Calculated properties

GGA-PBEsol run on K3AlP2 in C2/c finished: E_form = -0.30 eV/atom
GGA-PBEsol run on cubic Pt7Ge in #225 finished: E_form = -0.16 eV/atom
PET-OMat-S (machine-learned potential) run on NbSn in P213 finished: E_form = -0.09 eV/atom
SCAN+rVV10 run on cubic RbReF6 in #225 finished: E_form = -2.48 eV/atom
GGA-PBEsol run on Li2HgSiSSe3 in Cm, Cm order with 50% unlike pairs finished: E_form = -0.75 eV/atom
DFT-LDA run on tetragonal CoCuAs in #129 (remark: doubtful: it includes the strain energy of another functional's geometry) finished: E_form = -0.16 eV/atom
AM05 run on tetragonal CaPtN in #131 (remark: doubtful: it includes the strain energy of another functional's geometry) finished: E_form = -0.70 eV/atom
WC run on cubic LuMg2La in #225 finished: E_form = -0.06 eV/atom
PET-MAD-S 1.6 (machine-learned potential) run on orthorhombic La4SbTe3 in #65 finished: E_form = -1.80 eV/atom
AM05 run on hexagonal NbPd3Ge2 in #194 finished: E_form = -0.42 eV/atom
GGA-PBEsol run on Zr3Pt4P4 in I-42m finished: E_form = -0.81 eV/atom
r²SCAN run on Cd2Zn3SSe4 in R3m finished: E_form = -0.80 eV/atom
MS-PBEl run on tetragonal Co4AuSn5 in #123 (remark: doubtful: it includes the strain energy of another functional's geometry) finished: E_form = 0.10 eV/atom
GGA-PBEsol run on SrZrSb2 in R-3m finished: E_form = -0.84 eV/atom
SevenNet-l3i5 (machine-learned potential) run on tetragonal Ca2SnO4 in #139 finished: E_form = -2.34 eV/atom
MS-PBEl run on cubic Fe2MnPt in #225 finished: E_form = -0.08 eV/atom
SCAN run on YSi2 in Cmcm (remark: doubtful: it includes the strain energy of another functional's geometry) finished: E_form = -0.50 eV/atom
DFT-LDA run on monoclinic PtV2Te6 in #12 (remark: doubtful: it includes the strain energy of another functional's geometry) finished: E_form = -0.35 eV/atom
vdW-DF2 run on Pt2PdFe9 in P4/mmm (remark: doubtful: it includes the strain energy of another functional's geometry) finished: E_form = 0.10 eV/atom
SCAN+rVV10 run on rhombohedral Y2Al3BN6 in #146 (remark: doubtful: it includes the strain energy of another functional's geometry) finished: E_form = -1.50 eV/atom
GGA-PBEsol run on tetragonal Gd2CoAl4Ge2 in #139 finished: E_form = -0.69 eV/atom
MACE-MPA-0 (machine-learned potential) run on monoclinic Sn3GeO4 in #13 finished: E_form = -1.21 eV/atom
r²SCAN run on cubic Tl2CdZnF6 in #225 finished: E_form = -2.32 eV/atom
r²SCAN run on orthorhombic SrScS2 in #74, ordered C2/m structure finished: E_form = -2.16 eV/atom
rVV10 run on monoclinic C12H8AgN5O3 in #5 finished: E_form = -0.05 eV/atom
SevenNet-0 (machine-learned potential) run on rhombohedral MgTi3Pt4 in #166 finished: E_form = -0.94 eV/atom
r²SCAN+D3(BJ) run on CsClF2 in P63/mmc (remark: doubtful: it includes the strain energy of another functional's geometry) finished: E_form = -1.84 eV/atom
AM05 run on tetragonal Co2NbGe2 in #127 (remark: doubtful: it includes the strain energy of another functional's geometry) finished: E_form = -0.28 eV/atom
GGA-PBEsol run on TaCo6Ge5 in Cmmm finished: E_form = -0.17 eV/atom
optB88-vdW run on TiNbPtSi3 in Amm2 (remark: doubtful: it includes the strain energy of another functional's geometry) finished: E_form = -0.44 eV/atom
optB88-vdW run on rhombohedral Ti4SiC5 in #160 (remark: doubtful: it includes the strain energy of another functional's geometry) finished: E_form = 0.08 eV/atom
GGA-PBEsol run on orthorhombic Hf2CrMoN2 in #38 finished: E_form = -0.89 eV/atom